Calculated properties

1. CoIr2Ga4 (R-3m, #166): r²SCAN ρλ along the worst axis 23.5 ×10⁻¹⁶ Ω m², spin polarisation of the current -1 %
2. ZrW2Fe9 (R-3m, #166): r²SCAN ρλ along the worst axis 20.6 ×10⁻¹⁶ Ω m², spin polarisation of the current 19 %